Relaxed structures from a DFT study of interstitial C near the interface of SiO2 on 4H-SiC(1-100)

They can include metastable forms and reference structures, such as a clean host or a free molecule. Learned potentials proposed many of the starting structures, and made any amorphous part.

A periodic cell (C81H4O69Si112, charge +2), relaxed in r2SCAN:
266
Lattice="12.3112 0 0 0 10.0772 0 -0.1149 0.7693 25.09" pbc="T T T"
Si 7.612 5.043 0.184
Si 4.497 5.278 0.174
C 1.462 7.186 0.194
C 4.593 7.192 0.16
H 3.019 10.045 0.169
Si 1.466 5.293 0.291
C 10.709 7.03 0.346
C 7.617 7.108 0.294
Si 10.738 5.135 0.359
C 6.058 4.578 1.033
Si 6.075 2.674 1.147
Si 12.281 2.655 1.149
Si 3.004 2.791 1.106
C 9.134 4.559 1.131
Si 3.014 7.774 1.124
Si 9.165 2.69 1.235
C 12.285 4.544 1.163
C 3.014 4.685 1.178
Si 6.001 7.815 1.203
Si 12.278 7.771 1.172
C 3.022 9.639 1.191
C 12.215 9.646 1.18
C 6.14 9.662 1.188
C 9.178 9.674 1.192
Si 9.274 7.829 1.251
Si 1.48 0.205 2.046
Si 4.549 0.221 2.049
C 1.509 2.096 2.019
C 4.528 2.114 2
Si 7.642 0.203 2.122
Si 10.726 0.206 2.114
C 7.615 2.094 2.073
C 10.725 2.097 2.067
Si 6.086 5.219 2.901
Si 9.16 5.218 2.939
Si 3.02 5.259 2.949
C 3.024 7.149 2.909
C 6.101 7.121 2.909
C 9.174 7.12 2.936
C 12.261 7.112 2.925
Si 12.267 5.21 2.951
Si 1.493 2.717 3.819
Si 4.546 2.719 3.811
Si 7.632 2.714 3.848
Si 10.723 2.715 3.846
C 1.49 4.606 3.836
C 4.561 4.608 3.801
C 7.624 4.606 3.803
C 10.708 4.604 3.811
Si 1.489 7.76 3.831
Si 4.549 7.766 3.827
Si 7.635 7.755 3.845
Si 10.74 7.75 3.849
C 1.477 9.647 3.819
C 4.567 9.652 3.816
C 7.647 9.635 3.858
C 10.718 9.634 3.855
Si 3.019 0.197 4.718
Si 6.098 0.199 4.73
Si 12.264 0.198 4.738
C 3.02 2.091 4.699
C 6.09 2.091 4.692
C 9.182 2.091 4.718
C 12.262 2.094 4.707
Si 9.187 0.195 4.754
Si 1.486 5.236 5.624
Si 4.566 5.235 5.598
Si 7.639 5.235 5.606
Si 10.719 5.234 5.609
C 1.489 7.131 5.604
C 4.569 7.131 5.588
C 7.65 7.127 5.596
C 10.724 7.125 5.604
Si 3.021 2.715 6.484
Si 6.103 2.713 6.475
Si 9.191 2.715 6.507
Si 12.257 2.717 6.496
C 3.031 4.604 6.494
C 6.1 4.601 6.466
C 9.186 4.604 6.483
C 12.249 4.606 6.496
Si 3.031 7.752 6.502
Si 6.111 7.755 6.492
Si 9.19 7.755 6.507
Si 12.262 7.754 6.513
C 3.024 9.64 6.485
C 6.111 9.641 6.488
C 9.195 9.641 6.51
C 12.261 9.64 6.501
C 4.567 2.086 7.331
C 1.476 2.089 7.361
C 7.645 2.089 7.356
C 10.732 2.098 7.399
Si 1.486 10.273 7.392
Si 4.567 10.269 7.371
Si 7.653 10.273 7.388
Si 10.734 10.277 7.413
Si 6.105 5.232 8.248
C 6.128 7.124 8.249
Si 3.037 5.231 8.293
Si 9.193 5.237 8.276
Si 12.246 5.235 8.292
C 3.043 7.126 8.275
C 9.197 7.13 8.271
C 12.257 7.128 8.288
Si 1.47 2.707 9.141
Si 4.576 2.712 9.094
Si 7.648 2.715 9.136
C 7.64 4.602 9.1
C 4.58 9.623 9.129
Si 10.737 2.722 9.201
C 1.474 4.597 9.152
C 4.592 4.601 9.17
C 10.713 4.614 9.213
Si 4.605 7.74 9.156
Si 1.497 7.753 9.165
Si 7.661 7.756 9.164
Si 10.717 7.758 9.196
C 1.484 9.639 9.162
C 7.666 9.64 9.152
C 10.742 9.646 9.184
C 3.035 2.054 9.918
C 6.095 2.076 9.963
C 9.181 2.086 10.027
Si 3.044 10.235 10.023
Si 6.114 10.27 10.009
C -0.03 2.108 10.118
Si -0.037 10.282 10.101
Si 9.203 10.281 10.063
Si 1.473 5.244 10.926
Si 7.637 5.242 10.854
C 1.508 7.135 10.935
C 4.653 7.119 10.935
C 7.671 7.139 10.942
Si 4.637 5.226 10.993
Si 10.71 5.266 11.027
C 10.704 7.159 10.998
Si 3.023 2.705 11.621
Si 6.057 2.68 11.722
C 3.023 4.594 11.75
Si 9.2 2.69 11.805
C 9.115 4.566 11.775
Si 3.099 7.704 11.785
Si -0.037 7.777 11.816
Si 6.163 7.805 11.842
C 3.063 9.574 11.801
C 6.128 9.678 11.773
Si -0.025 2.764 11.945
C 6.199 4.554 11.862
C -0.053 4.66 11.931
Si 9.168 7.823 11.884
C -0.028 9.638 11.894
C 9.212 9.7 11.852
C 4.505 2.092 12.587
C 7.593 2.117 12.639
C 1.603 2.055 12.664
C 10.723 2.097 12.727
Si 1.562 10.228 12.706
Si 4.581 10.28 12.662
Si 7.638 10.329 12.691
Si 10.755 10.302 12.809
O 8.696 4.946 13.145
O 3.271 6.931 13.238
O 12.245 7.124 13.317
Si 7.155 4.45 13.526
Si 2.985 5.337 13.462
O 6.375 7.488 13.467
O 8.971 7.559 13.514
Si 0.08 5.526 13.613
H 10.65 2.489 13.751
O 7.298 2.838 13.89
O 2.123 2.529 13.961
Si 3.77 2.776 14.125
H 4.616 9.822 14.065
O 1.556 5.248 14.202
O 1.735 9.719 14.236
O 7.601 9.71 14.204
O 4.011 4.404 14.323
Si 7.65 8.079 14.342
O 10.831 9.848 14.387
O 11.363 5.129 14.788
O 6.682 5.131 14.874
O 4.235 2.059 15.47
Si 1.775 8.99 15.675
O 2.801 7.726 15.759
O 7.658 7.783 15.937
Si 11.202 9.397 15.902
O 0.251 8.513 15.967
O 11.092 3.061 16.337
Si 11.355 4.662 16.329
Si 6.132 5.155 16.385
O 5.107 6.409 16.438
O 9.981 8.623 16.594
Si 4.027 7.528 16.811
O 2.292 10.08 16.776
O 11.504 0.577 16.87
Si 4.226 2.83 16.892
O 5.513 3.775 16.954
O 2.979 3.853 17.016
O 0.465 4.914 17.108
O 10.138 5.372 17.101
O 4.656 9.034 17.064
Si 8.538 8.295 17.23
O 7.43 5.253 17.303
Si 11.732 2.044 17.414
O 0.974 2.408 17.689
Si 3.624 10.153 17.709
Si 1.57 3.917 17.775
O 4.191 1.579 17.927
Si 8.822 5.494 18.019
O 7.829 9.576 17.989
O 3.355 7.099 18.236
O 8.729 7.106 18.358
O 11.043 2.295 18.861
O 8.908 4.355 19.198
O 3.285 9.59 19.202
O 1.897 4.338 19.306
Si 3.531 8.024 19.546
O 9.781 9.817 19.512
Si 8.176 10.161 19.479
O 7.988 1.725 19.769
O 12.185 8.31 19.968
O 5.049 7.83 20.068
Si 8.631 3.179 20.3
Si 11.37 2.247 20.444
Si 11.065 9.418 20.4
O 2.43 7.556 20.617
O 7.271 9.27 20.563
O 11.777 0.72 20.843
Si 1.288 4.405 20.789
O 0.508 5.835 20.941
Si 0.864 7.413 20.932
O 0.228 3.206 20.979
O 9.974 2.74 21.104
Si 6.271 8.061 21.065
O 7.065 6.642 21.257
O 7.814 4.059 21.46
O 10.302 8.707 21.63
O 2.484 4.195 21.902
Si 7.903 5.54 22.088
O 9.438 6.21 22.184
O 0.627 7.969 22.444
O 5.583 8.306 22.544
Si 9.898 7.656 22.677
O 8.236 8.351 23.08
O 2.955 8.948 23.105
Si 2.742 4.527 23.456
Si 1.403 8.8 23.589
Si 4.493 8.902 23.586
O 4.09 5.446 23.747
O 7.463 5.527 23.677
O 0.759 10.31 23.667
O 4.98 10.467 23.724
O 7.639 0.806 23.91
O 10.471 0.84 23.88
O 1.447 5.433 23.878
H 10.662 5.5 24.034
O 10.634 8.103 24.017
C 7.793 8.192 24.172
Si 11.974 1.042 24.549
O 2.853 3.283 24.544
Si 6.147 1.102 24.574
Si 9.069 1.215 24.608
O 5.973 2.713 24.747
O 12.182 2.661 24.753
O 9.042 2.833 24.808

A periodic cell (C81H4O69Si112), relaxed in r2SCAN:
266
Lattice="12.3112 0 0 0 10.0772 0 -0.1149 0.7693 25.09" pbc="T T T"
Si 7.624 5.169 0.178
Si 4.523 5.266 0.181
C 7.761 7.079 0.198
C 1.487 7.158 0.245
C 4.588 7.17 0.164
H 2.995 10.015 0.221
Si 10.764 5.136 0.346
Si 1.484 5.277 0.326
C 10.749 7.028 0.383
Si 6.154 7.764 1.032
Si 6.085 2.701 1.145
Si 3.029 2.775 1.133
C 9.158 4.53 1.106
C 6.077 4.58 1.056
Si 3.046 7.751 1.147
C 9.22 9.645 1.12
C 6.158 9.657 1.084
Si 0.013 2.648 1.174
Si 9.196 2.679 1.182
C -0.003 4.528 1.186
C 3.037 4.663 1.196
Si 9.221 7.754 1.194
Si 12.292 7.753 1.192
C 3.034 9.617 1.24
C 12.28 9.631 1.211
Si 4.587 0.197 2.033
Si 7.679 0.192 2.009
C 4.553 2.096 2.018
C 7.638 2.083 2.03
C 10.751 2.073 2.05
Si 1.511 0.186 2.088
Si 10.74 0.178 2.07
C 1.543 2.08 2.059
C 6.147 7.122 2.841
Si 6.112 5.22 2.873
Si 9.185 5.205 2.902
C 3.052 7.129 2.93
C 9.211 7.103 2.942
Si 3.047 5.243 2.957
Si 12.288 5.197 2.955
C 12.292 7.097 2.95
Si 1.521 2.704 3.832
Si 4.574 2.708 3.807
Si 7.656 2.701 3.806
Si 10.745 2.698 3.82
C 4.59 4.599 3.809
C 7.648 4.59 3.789
C 10.729 4.585 3.81
Si 1.515 7.741 3.838
Si 4.605 7.747 3.784
Si 7.667 7.738 3.795
Si 10.75 7.729 3.833
C 4.604 9.635 3.805
C 7.671 9.627 3.793
C 10.742 9.618 3.837
C 1.515 4.592 3.851
C 1.506 9.628 3.852
Si 3.055 0.182 4.711
Si 6.138 0.185 4.692
Si 9.204 0.179 4.707
Si 12.279 0.181 4.727
C 3.051 2.078 4.712
C 6.122 2.078 4.682
C 9.201 2.077 4.701
C 12.281 2.079 4.71
Si 1.507 5.224 5.624
Si 4.591 5.226 5.586
Si 7.661 5.225 5.576
Si 10.737 5.222 5.592
C 1.513 7.117 5.618
C 4.6 7.122 5.572
C 7.668 7.119 5.577
C 10.748 7.114 5.606
Si 3.046 2.704 6.48
Si 6.13 2.703 6.455
Si 9.209 2.704 6.482
Si 12.274 2.705 6.484
C 3.055 4.595 6.499
C 6.124 4.591 6.461
C 9.204 4.594 6.476
C 12.267 4.594 6.499
Si 3.061 7.74 6.487
Si 6.137 7.745 6.469
Si 9.207 7.743 6.483
Si 12.279 7.74 6.506
C 3.053 9.628 6.486
C 6.138 9.632 6.469
C 9.211 9.632 6.486
C 12.278 9.628 6.501
C 4.594 2.077 7.329
C 1.496 2.079 7.36
C 7.667 2.079 7.35
C 10.747 2.087 7.394
Si 1.507 10.261 7.377
Si 4.596 10.259 7.354
Si 7.674 10.263 7.365
Si 10.747 10.265 7.392
Si 6.124 5.224 8.233
C 6.145 7.117 8.241
Si 3.055 5.223 8.286
Si 9.208 5.228 8.26
Si 12.261 5.226 8.284
C -0.039 7.118 8.291
C 3.063 7.117 8.273
C 9.21 7.122 8.263
Si 1.487 2.698 9.132
Si 4.596 2.705 9.083
Si 7.665 2.708 9.122
C 7.657 4.596 9.097
Si 4.624 7.732 9.145
C 4.6 9.617 9.122
C 7.681 9.634 9.141
Si 10.75 2.714 9.187
C 1.489 4.589 9.153
C 4.61 4.594 9.168
C 10.726 4.606 9.211
Si 1.514 7.743 9.157
Si 7.676 7.749 9.151
Si 10.729 7.749 9.184
C 1.502 9.63 9.157
C 10.754 9.638 9.173
C 3.054 2.049 9.917
C 6.112 2.071 9.961
C 9.196 2.081 10.024
Si 3.062 10.228 10.01
Si 6.131 10.265 9.995
Si 9.216 10.275 10.047
C -0.016 2.099 10.111
Si -0.024 10.272 10.085
Si 7.647 5.237 10.846
Si 1.483 5.236 10.922
C 1.519 7.128 10.935
C 4.665 7.115 10.933
C 7.681 7.135 10.937
Si 4.648 5.221 10.984
Si 10.718 5.259 11.021
C 10.711 7.152 10.995
Si 3.036 2.7 11.617
Si 6.068 2.679 11.716
C 3.034 4.59 11.748
Si 9.21 2.688 11.797
C 9.121 4.564 11.777
Si 3.111 7.699 11.78
Si -0.03 7.766 11.812
Si 6.175 7.804 11.835
C 3.075 9.57 11.796
C 6.139 9.678 11.763
C 9.22 9.696 11.837
Si -0.016 2.755 11.933
C 6.207 4.552 11.857
C -0.047 4.651 11.932
Si 9.174 7.819 11.88
C -0.019 9.629 11.883
C 4.517 2.092 12.595
C 7.604 2.12 12.633
C 1.612 2.048 12.655
C 10.733 2.088 12.721
Si 1.569 10.219 12.694
Si 4.593 10.278 12.656
Si 7.649 10.333 12.674
Si 10.76 10.291 12.792
O 8.696 4.949 13.148
O 3.279 6.931 13.238
O 12.241 7.11 13.315
Si 7.152 4.453 13.524
Si 2.988 5.337 13.457
O 6.383 7.502 13.465
O 8.971 7.567 13.513
Si 0.078 5.512 13.62
H 10.663 2.479 13.746
O 7.308 2.84 13.887
O 2.125 2.52 13.956
Si 3.769 2.776 14.132
H 4.628 9.82 14.06
O 1.56 5.247 14.198
O 1.725 9.703 14.223
O 7.61 9.729 14.19
O 4.004 4.405 14.327
Si 7.655 8.1 14.344
O 10.817 9.817 14.36
O 11.375 5.104 14.806
O 6.634 5.133 14.859
O 4.209 2.087 15.498
Si 1.756 9.001 15.677
O 2.787 7.741 15.779
O 7.649 7.835 15.939
Si 11.184 9.423 15.895
O 0.229 8.524 15.971
Si 11.333 4.714 16.377
Si 6.113 5.177 16.386
O 11.01 3.13 16.472
O 5.081 6.428 16.467
O 9.948 8.71 16.621
O 11.535 0.648 16.764
O 2.276 10.114 16.75
Si 4.201 2.857 16.926
Si 3.994 7.541 16.861
O 5.493 3.8 16.968
O 2.962 3.886 17.085
O 0.456 4.962 17.13
O 10.135 5.503 17.101
O 4.621 9.047 17.111
O 7.437 5.29 17.253
Si 8.493 8.387 17.253
Si 11.703 2.055 17.464
O 0.941 2.453 17.704
Si 3.578 10.169 17.73
Si 1.538 3.956 17.829
O 4.162 1.593 17.946
Si 8.801 5.57 18.02
O 7.762 9.676 17.965
O 3.293 7.115 18.264
O 8.659 7.177 18.356
O 11.044 2.131 18.926
O 8.891 4.41 19.161
O 3.163 9.617 19.199
O 1.816 4.365 19.367
Si 8.004 10.257 19.504
Si 3.305 8.045 19.596
O 9.57 9.823 19.626
O 7.89 1.843 19.735
Si 8.561 3.279 20.319
O 4.752 7.83 20.274
O 11.653 8.168 20.314
Si 11.284 2.177 20.529
O 2.022 7.631 20.458
O 6.986 9.359 20.457
Si 10.655 9.398 20.738
Si 1.206 4.351 20.863
O 0.228 3.073 21.002
O 11.525 0.657 21.051
O 9.935 2.871 21.075
O 0.365 5.736 21.057
Si 0.553 7.349 21.057
Si 6.091 8.149 21.118
O 6.896 6.743 21.298
O 7.762 4.217 21.425
O 2.438 4.161 21.939
O 9.681 8.968 21.946
Si 7.77 5.672 22.165
O 9.215 6.433 22.386
O 0.505 7.906 22.567
O 5.547 8.529 22.598
C 8.095 1.065 22.969
O 2.898 8.679 23.02
Si 9.373 7.904 23.078
O 6.824 0.993 23.165
Si 2.741 4.506 23.49
Si 1.392 8.713 23.631
Si 4.373 8.883 23.627
O 7.275 5.47 23.712
O 0.945 10.291 23.726
O 4.094 5.414 23.758
O 10.716 0.874 23.883
O 1.458 5.42 23.911
O 8.001 8.321 23.914
O 4.501 10.509 23.886
H 10.728 5.495 24.025
O 10.642 8.133 24.062
Si 5.81 1.146 24.503
Si 9.24 1.172 24.481
Si 12.155 1.041 24.59
O 2.866 3.261 24.572
O 5.851 2.75 24.743
O 0.029 2.665 24.787
O 9.103 2.797 24.769

A periodic cell (C81H4O69Si112, charge -2), relaxed in r2SCAN:
266
Lattice="12.3112 0 0 0 10.0772 0 -0.1149 0.7693 25.09" pbc="T T T"
C 4.624 7.219 0.142
Si 7.681 5.18 0.186
Si 4.547 5.306 0.172
C 7.771 7.094 0.228
H 3.05 10.07 0.173
Si 1.505 5.346 0.339
Si 10.796 5.325 0.311
C 1.512 7.218 0.277
C 10.752 7.153 0.415
Si 12.118 2.801 0.916
C 6.105 4.607 1.03
Si 6.188 7.795 1.047
Si 6.111 2.715 1.129
Si 3.009 2.814 1.141
C 9.202 4.612 1.115
Si 3.066 7.811 1.13
Si 9.239 2.764 1.192
C 0.024 4.696 1.183
C 3.068 4.713 1.191
Si 9.282 7.784 1.175
Si 12.236 7.794 1.172
C 3.049 9.681 1.202
C 6.174 9.682 1.167
C 9.191 9.689 1.212
C 12.243 9.669 1.217
Si 4.599 0.245 2.019
Si 1.484 0.284 2.018
C 4.563 2.142 2.011
C 1.479 2.17 1.986
Si 7.677 0.241 2.091
Si 10.734 0.232 2.096
C 7.649 2.142 2.063
C 10.74 2.107 2.08
Si -0.006 5.289 2.935
Si 3.058 5.296 2.944
Si 6.13 5.257 2.863
Si 9.204 5.277 2.894
C 3.068 7.186 2.928
C 6.149 7.157 2.863
C -0.002 7.177 2.983
C 9.201 7.167 2.973
Si 10.757 2.748 3.806
Si 1.502 2.756 3.761
Si 4.58 2.75 3.792
Si 7.665 2.751 3.813
C 1.524 4.647 3.845
C 4.603 4.642 3.806
C 7.663 4.639 3.798
C 10.746 4.641 3.811
Si 1.522 7.808 3.823
Si 4.613 7.793 3.782
Si 7.672 7.779 3.81
Si 10.755 7.781 3.833
C 1.513 9.696 3.821
C 4.603 9.683 3.813
C 7.669 9.67 3.858
C 10.742 9.667 3.868
Si -0.023 0.233 4.711
Si 3.051 0.235 4.688
Si 6.131 0.231 4.705
Si 9.212 0.228 4.727
C -0.022 2.129 4.71
C 3.044 2.13 4.691
C 6.122 2.124 4.697
C 9.209 2.126 4.719
Si 1.516 5.268 5.605
Si 4.6 5.265 5.577
Si 7.67 5.265 5.574
Si 10.747 5.264 5.581
C 1.526 7.165 5.622
C 4.606 7.162 5.584
C 7.67 7.157 5.603
C 10.752 7.155 5.622
Si -0.027 2.745 6.47
Si 3.046 2.742 6.456
Si 6.132 2.74 6.454
Si 9.216 2.743 6.481
C 3.062 4.633 6.5
C 6.131 4.628 6.47
C 9.213 4.632 6.486
C 12.277 4.634 6.502
Si -0.023 7.779 6.498
Si 3.067 7.78 6.484
Si 6.141 7.78 6.475
Si 9.214 7.778 6.488
C -0.024 9.668 6.503
C 3.055 9.67 6.485
C 6.137 9.668 6.49
C 9.217 9.668 6.512
C 4.593 2.112 7.33
C 1.502 2.114 7.361
C 7.671 2.113 7.362
C 10.757 2.122 7.401
Si 1.512 10.295 7.37
Si 4.595 10.294 7.352
Si 7.678 10.296 7.371
Si 10.757 10.299 7.391
Si 6.131 5.253 8.232
Si 3.062 5.252 8.279
Si 9.216 5.257 8.259
Si 12.269 5.255 8.277
C -0.031 7.148 8.298
C 3.07 7.147 8.284
C 6.151 7.146 8.256
C 9.216 7.151 8.278
Si 1.493 2.723 9.124
Si 4.6 2.73 9.077
Si 7.671 2.733 9.123
C 7.663 4.621 9.108
Si 4.631 7.758 9.147
C 4.605 9.643 9.13
Si 10.757 2.738 9.183
C 1.496 4.614 9.157
C 4.617 4.619 9.175
C 10.734 4.63 9.219
Si 1.519 7.768 9.158
Si 7.682 7.773 9.157
Si 10.737 7.773 9.185
C 1.508 9.655 9.163
C 7.687 9.659 9.156
C 10.762 9.663 9.184
C 3.059 2.07 9.918
C 6.115 2.093 9.968
C 9.203 2.102 10.033
Si 3.067 10.25 10.007
Si 6.136 10.285 10.001
C -0.009 2.118 10.115
Si -0.018 10.289 10.086
Si 9.223 10.295 10.053
Si 1.489 5.252 10.922
Si 7.655 5.253 10.852
C 1.522 7.143 10.947
C 4.676 7.133 10.941
Si 4.655 5.239 10.983
Si 10.724 5.275 11.022
C 7.688 7.152 10.952
C 10.717 7.168 11.004
Si 3.043 2.717 11.612
Si 6.074 2.692 11.718
Si 9.216 2.7 11.803
C 3.041 4.602 11.752
C 9.127 4.577 11.789
Si 3.118 7.712 11.777
Si -0.028 7.77 11.827
Si 6.184 7.816 11.849
C 3.082 9.584 11.797
C 6.147 9.691 11.777
Si -0.011 2.766 11.927
C 6.214 4.566 11.871
C -0.041 4.659 11.938
Si 9.183 7.832 11.886
C -0.013 9.636 11.894
C 9.228 9.709 11.852
C 1.617 2.066 12.647
C 4.52 2.104 12.598
C 7.609 2.127 12.642
C 10.742 2.096 12.731
Si 1.576 10.24 12.683
Si 4.597 10.29 12.656
Si 7.656 10.338 12.689
Si 10.77 10.297 12.806
O 8.703 4.957 13.166
O 3.296 6.931 13.228
O 12.22 7.095 13.331
Si 7.158 4.46 13.533
Si 2.997 5.343 13.455
O 6.4 7.509 13.485
O 8.989 7.576 13.524
Si 0.082 5.496 13.633
H 10.678 2.491 13.754
O 7.315 2.847 13.897
O 2.122 2.535 13.954
Si 3.767 2.777 14.132
H 4.629 9.833 14.062
O 1.572 5.265 14.206
O 7.622 9.729 14.21
O 1.737 9.757 14.221
O 4.004 4.405 14.34
Si 7.676 8.098 14.365
O 10.835 9.81 14.378
O 11.41 5.019 14.829
O 6.648 5.117 14.885
O 4.202 2.052 15.485
Si 1.801 8.989 15.636
O 2.859 7.755 15.654
O 0.291 8.462 15.914
Si 11.23 9.332 15.884
O 7.689 7.81 15.962
Si 11.345 4.58 16.391
Si 6.106 5.126 16.406
O 11.048 2.988 16.487
O 5.077 6.377 16.485
O 10.044 8.519 16.59
Si 3.981 7.501 16.809
O 2.298 10.064 16.754
O 11.543 10.591 16.828
Si 4.192 2.786 16.928
O 5.471 3.747 16.965
O 2.933 3.782 17.095
O 10.108 5.315 17.099
O 4.635 8.986 17.113
O 0.447 4.843 17.174
O 7.414 5.214 17.298
Si 8.604 8.247 17.281
Si 11.701 1.925 17.527
O 0.93 2.343 17.791
Si 3.589 10.095 17.752
O 4.181 1.519 17.944
Si 1.533 3.848 17.884
Si 8.803 5.409 18.056
O 3.117 7.085 18.118
O 8.021 9.555 18.068
O 8.737 7.025 18.366
O 11.009 1.957 18.978
O 8.867 4.212 19.163
O 3.162 9.516 19.203
O 1.852 4.256 19.406
Si 3.334 7.913 19.506
Si 8.049 10.022 19.663
O 7.928 1.615 19.853
O 4.86 7.616 19.887
O 9.505 9.498 20.134
O 11.89 8.126 20.305
Si 8.541 3.106 20.361
O 6.882 9.169 20.421
O 2.203 7.448 20.525
Si 11.281 2.046 20.589
Si 1.221 4.256 20.906
O 0.213 2.993 20.987
Si 5.994 7.91 21.02
Si 10.831 9.179 21.002
O 9.912 2.713 21.133
O 0.405 5.652 21.055
Si 0.707 7.245 21.103
O 11.559 10.632 21.142
O 6.651 6.441 21.235
O 7.663 3.998 21.416
O 9.099 6.315 21.843
O 2.442 4.093 21.981
Si 7.708 5.519 22.06
O 5.096 8.221 22.311
O 10.418 8.505 22.395
O 0.716 7.766 22.614
O 7.484 8.57 23.018
Si 9.738 7.211 23.102
O 2.884 9.096 23.191
Si 2.765 4.512 23.522
Si 4.438 8.927 23.582
O 0.644 10.2 23.634
O 4.115 5.437 23.749
O 7.423 5.46 23.684
Si 1.384 8.759 23.689
O 5.055 10.445 23.672
O 10.608 5.982 23.751
O 7.663 0.893 23.874
O 10.477 0.905 23.917
O 1.49 5.427 23.938
C 8.117 7.986 23.886
Si 11.988 1.008 24.574
Si 6.188 1.113 24.552
Si 9.064 1.226 24.639
O 2.922 3.274 24.585
O 0.139 2.55 24.699
O 5.948 2.723 24.744
O 8.97 2.837 24.814
H 10.885 4.045 25.03
